compound & symmetry & case & functional & γ_surf [J/m^2] \\
\hline
zinc-blende aluminum monophosphide & - & (110)-oriented surface, film thickness 17.4 Å & MACE-MPA-0+D3(BJ) (machine-learned potential) & 1.1 \\
Al2CS & R-3m & (11-20)-oriented surface, film thickness 8.0 Å & PBE & 1.5 \\